First-principles data

ordered inverse spinel O₄TiZn₂, praseodymium incorporated on the zinc sublattice, 4c lattice site at (0.25, 0.25, 0.62) in reduced coordinates
functional: HSE
remark: further charges may be stable; 4f levels left out
ε(+1/0) − Ev: 3.73 eV
Ec − ε(+1/0): 0.43 eV

wurtzite AlN (P63mc), Ca on Al's site next to Hf on Al's site
functional: r²SCAN
ε(+2/+1) − Ev: -0.30 eV
ε(+1/0) − Ev: 0.21 eV
ε(0/-1) − Ev: 4.73 eV

Ba₄FeO₈Ta(111) (Cmmm), O termination above 2 Ba
functional: r2SCAN+U
shift of the outer O atoms toward the vacuum, relative to the slab midplane: -0.04 Å

Al₄GeO₈(71-1) (C2/m), Al₄GeO₈ termination above Al₄GeO₈, from the bulk band edges
functional: HSE
ionisation energy: 9.39 eV

F₅SbSr(100) (Pbcm), 2 F termination above Sb, from the bulk band edges
functional: HSE
CBM depth below vacuum: 1.76 eV

Zr0.95Ti0.05O2 (P21/c), random alloy
functional: r²SCAN
mean nearest-neighbor Zr–O bond distance: 2.16 Å
mean nearest-neighbor Ti–O bond distance: 2.10 Å

O₇P₂Zr (Pnnm), oxygen-site vacancy, 8h position, fractional coordinates 0.2, 0.93, 0.27
functional: HSE
remark: further charges may be stable; The perfect crystal gains by a distortion that a defect or a carrier set off in another calculation, so it is probably unstable at 0 K, and these numbers are for the undistorted form
ε(+2/+1) − Ev: 1.80 eV
Ec − ε(+2/+1): 4.27 eV
ε(+1/0) − Ev: 2.34 eV
Ec − ε(+1/0): 3.73 eV
ε(0/-1) − Ev: 5.78 eV
Ec − ε(0/-1): 0.29 eV

NZn₃Zr₃ (Fd-3m), dilute Cu dopant
functional: r²SCAN
remark: it replaces Zn; with a chemical potential of -0.44 eV for the replaced atom
solution energy relative to the elemental solute: -0.16 eV

GdH₂NO₅(001) (P2₁), O (out of NO₂) termination above NO (out of NO₂) and O
functional: r2SCAN+rVV10
specific surface energy: 0.42 J m⁻²

Rh2AsTe (P4mm)
functional: r2SCAN+rVV10
area-normalized exfoliation energy: 31.2 meV/Å^2
E_exfol/atom: 123 meV/atom
Fermi-level DOS of the isolated layer: 0.32 per eV per atom
ΔV_vac across the monolayer: 0.59 eV
vertical distance between the top and bottom atoms of a layer: 2.99 Å

I₂O₁₁S₂ (P2₁/c), interstitial lithium
functional: HSE
remark: further charges may be stable
ε(+1/0) − Ev: 3.41 eV
Ec − ε(+1/0): 0.93 eV

BaSrZn2O2Se2 (P3m1), Se vacancy, site 1a at 0 0 0.7, in the growth that favours it most
functional: r2SCAN with HSE06 band edges
formation energy at the VBM for charge state +2: -1.74 eV
formation energy at the VBM for charge state +1: 0.28 eV
formation energy at the VBM for charge state 0: 1.85 eV
formation energy at the VBM for charge state -1: 4.83 eV
formation energy at the VBM for charge state -2: 8.05 eV